{"compound": "AlHfS2", "space_group": "R-3m, No. 166", "method": "PBEsol", "remark": "without LO-TO splitting", "maximum zone-center phonon frequency (no LO-TO splitting) [cm^-1]": 362}
{"compound": "COSe", "space_group": "R3m, No. 160", "method": "TASK", "remark": "doubtful", "electron effective mass [mₑ]": 2.70}
{"compound": "Ruddlesden–Popper Li2Nb2O7Sr", "space_group": "I4/mmm, No. 139", "system": "-1% biaxial strain in the (001) plane", "method": "HSE06", "ε⊥ (normal to the (001) plane) [%]": 1.381}
{"compound": "Re3Si", "space_group": "Fm-3m, No. 225", "method": "r2SCAN", "ΔEf [eV per atom]": 0.1, "experiment": "Re3Si (phase not stated): formation enthalpy -12.6 kcal/mol (298 K)"}
{"compound": "PuRh2Si2", "space_group": "I4/mmm, No. 139", "method": "PBEsol+SOC", "remark": "not the ground state", "net magnetic moment μ [μB per atom]": 1.0}
{"compound": "Al2C6Cl10N2S4", "space_group": "P-1, No. 2", "system": "at 1 GPa", "method": "DD-RSH-CAM", "theoretical minimum direct energy gap [eV]": 2.319}
{"compound": "MgSSeZn", "space_group": "Pm, No. 6", "system": "-0.8% biaxial strain in the (001) plane", "method": "PBEsol", "E_strained − E_unstrained [meV/atom]": 1.023, "half-trace of the in-plane stress tensor (compression negative) [GPa]": -0.860}
{"compound": "Cd3HgS2Te2", "space_group": "R3m", "method": "r2SCAN", "VRH Poisson's ratio": 0.361, "longitudinal sound speed in the polycrystalline material [km s⁻¹]": 3.372, "polycrystalline transverse sound velocity [km s⁻¹]": 1.574, "elastic Debye temperature θD [K]": 169.4}
{"compound": "Ag3CrS4", "space_group": "P-43m, No. 215", "method": "MACE-MPA-0 (machine-learned potential)", "lowest ω_opt(Γ) (< 0 if imaginary) [cm^-1]": 28.98}
{"compound": "Al2Cd4Y3", "space_group": "C2/m, No. 12", "method": "PET-OMat-S (machine-learned potential)", "cell volume per atom [Å3/atom]": 24}
{"compound": "Co5Cu3", "space_group": "R-3m, No. 166", "system": "+2.25% biaxial strain in the (0001) plane", "method": "PET-OMat-S (machine-learned potential)", "E_strained − E_unstrained [meV/atom]": 12.31, "half-trace of the in-plane stress tensor (compression negative) [GPa]": 7.455}
{"compound": "Al2Co2NiTi", "space_group": "Amm2, No. 38", "method": "PET-OMat-S (machine-learned potential)", "cell volume per atom [Å3/atom]": 12}
{"compound": "AlO4Sb", "space_group": "Cmcm, No. 63", "method": "HSE06+BSE", "Eb (lowest direct exciton) [eV]": 0.559, "BSE refractive index at 589 nm": 2.042}
{"compound": "In6PSb5", "space_group": "Pmmm, No. 47", "method": "SCAN+rVV10", "remark": "doubtful: it includes the strain energy of another functional's geometry", "ΔEf [eV per atom]": 0.1}
{"compound": "Co3Ir3Nb2", "space_group": "P-6m2, No. 187", "method": "r2SCAN", "net magnetic moment μ [μB per atom]": 0.4}
{"compound": "NbIrGa5", "space_group": "P4/mmm", "system": "at 10 GPa", "method": "PBEsol", "cell volume per atom [Å3/atom]": 15}
{"compound": "C3Cd2Zr5", "space_group": "R-3m, No. 166", "method": "r2SCAN", "DOS near EF (about ±0.2 eV) [states/eV per atom]": 0.426, "Hill shear modulus [GPa]": 61.84, "aggregate Young's modulus Y (VRH) [GPa]": 158.8, "elastic modulus C11 [GPa]": 267.5, "elastic modulus C12 [GPa]": 79.53, "elastic modulus C13 [GPa]": 55.16}
{"compound": "MoPt8Ta", "space_group": "Cmmm, No. 65", "method": "HSE06", "cell volume per atom [Å3/atom]": 15}
{"compound": "La3CuZrS7", "space_group": "P63", "system": "-1.2% biaxial strain in the (10-10) plane", "method": "r2SCAN", "cell volume per atom [Å3/atom]": 24}
{"compound": "Cl3Si", "space_group": "R-3, No. 148", "system": "-2.4% biaxial strain in the (0001) plane", "method": "HLE17", "electron effective mass [mₑ]": 2.15}
{"compound": "AuMnZr6", "space_group": "Cmmm, No. 65", "method": "PBEsol", "cell volume per atom [Å3/atom]": 20}
{"compound": "PtNi3O6", "space_group": "R3", "method": "MS1", "remark": "not the ground state; doubtful: it includes the strain energy of another functional's geometry", "ΔEf [eV per atom]": -0.9}
{"compound": "Ni6SiTa", "space_group": "P4/mmm, No. 123", "system": "on the lattice of TaNi6Ga", "method": "r2SCAN", "DOS near EF (about ±0.2 eV) [states/eV per atom]": 0.511}
{"compound": "CoFeGaZr", "space_group": "F-43m, No. 216", "method": "PBEsol+DMFT", "theoretical band gap [eV]": 0.0}